[ωB97M-V//r²SCAN+rVV10] amorphous SiO₂ with 4.1 OH/nm², Mo(CO)6 adsorbed on a full inhibitor layer of 1,2,4-triazole (bound by triazole + OH* → C2H2N3* + H2O; 3.4 per nm²), 1.45 nm² of surface per supercell (remark: not checked against measurements; one patch of a glass that a learned potential made; the slab has a lower form): molecular ΔE_ads (negative for binding) = -0.64 eV